Within DFT-LDA, a sheet of BiSbSeTe2 is found to have an ionisation energy of 5.36 eV.
A sheet of In2TeSe (bilayer, parallel stacking, Se above a hollow site) was studied in DFT (PBE) (remark: doubtful), where its ionisation energy equals 5.04 eV.
Within optB88-vdW, a sheet of WSeTe (remark: doubtful) is found to have an ionisation energy of 5.55 eV.
A sheet of SnS2 (parallel-stacked bilayer, S on top of S) was studied in DFT-LDA, where its ionisation energy equals 6.86 eV.
A sheet of Ga2TeSe was studied in PBE+D3(BJ) (remark: doubtful), where its ionisation energy equals 5.08 eV.
A sheet of WTe2 was studied in rev-vdW-DF2, where its ionisation energy equals 4.95 eV.
A sheet of GaSe was studied in DFT-LDA, where its ionisation energy equals 6.04 eV.
Within rev-vdW-DF2, a sheet of SnSe2 is found to have an ionisation energy of 6.13 eV.
Within rev-vdW-DF2, a sheet of PbBi2Te4 (two stacked monolayers, same orientation, tellurium above deeper-lying tellurium) is found to have an ionisation energy of 5.20 eV.
Within PBE+D3(BJ), a sheet of ZrS2 (two stacked monolayers, same orientation, sulfur above deeper-lying sulfur) is found to have an ionisation energy of 6.37 eV.
Within LDA+SOC, a sheet of WSSe (two layers, turned 180°, Se over S) (remark: doubtful) is found to have an ionisation energy of 5.79 eV.
Within SCAN, a sheet of WS2 (two layers, turned 180°, S over W) is found to have an ionisation energy of 5.51 eV.
A sheet of In2SeS (two layers, turned 180°, Se over S) was studied in r²SCAN+D4 (remark: doubtful), where its ionisation energy equals 6.40 eV.
Within r²SCAN+D3(BJ), a sheet of SnSSe (two layers, turned 180°, Se over S) (remark: doubtful) is found to have an ionisation energy of 6.65 eV.
Within r²SCAN+D3(BJ), a sheet of WSTe (remark: doubtful) is found to have an ionisation energy of 4.42 eV.
Within HSE06@PBE, a sheet of MoSe2 (bilayer, 180° twist, Se above a hollow site) is found to have an ionisation energy of 5.33 eV.
A sheet of InS was studied in revPBE+D3(BJ), where its ionisation energy equals 6.37 eV.
Within HSEsol, a sheet of PtSe2 (double layer, interlayer rotation 180°, Se–Se eclipsed across the interface) is found to have an ionisation energy of 5.92 eV.
Within rev-vdW-DF2, a sheet of MoTe2 (180°-twisted bilayer, Te-on-Mo stacking) is found to have an ionisation energy of 5.01 eV.
Within r2SCAN meta-GGA, a sheet of ZrAsBr (double layer, interlayer rotation 180°, As–As eclipsed across the interface) (remark: doubtful) is found to have an ionisation energy of 4.56 eV.
A sheet of CoBr2 (parallel-stacked bilayer, Br on top of Br) was studied in vdW-DF2, where its ionisation energy equals 6.36 eV.
Within PBEsol+D3(BJ), a sheet of AsSbSe2Te (two layers, turned 180°, Se over Te) (remark: doubtful) is found to have an ionisation energy of 5.26 eV.
A sheet of Al2SeS (180°-twisted bilayer, Se-on-S stacking) was studied in DFT-LDA, where its ionisation energy equals 5.79 eV.
A sheet of BiSbSe2Te (two layers, parallel, Se over Se) was studied in PBEsol+D3, where its ionisation energy equals 5.46 eV.